{"compound": "interstitial H at an asymmetric Σ75 (3 -4 0)/(2 -11 10) GB in fcc Cu, 52.2°", "system": "MLIP stability rank 2/151 (rank 1 most stable), solute coverage 1.04 atoms/nm²", "method": "r²SCAN", "remark": "not checked against measurements", "ΔE_seg (reference: solute at its most stable site in bulk Cu, negative = favourable) [eV]": -0.25}